First-principles data

Crystal; Symmetry; Theory; Remark; Energy of mixing from MgAg2Zn and MgPd2Zn in the P4/mmm structure [meV/atom]
MgAgPdZn; Pmmm; r2SCAN meta-GGA; doubtful: the cell and its end members may not have kept one structure; 20.72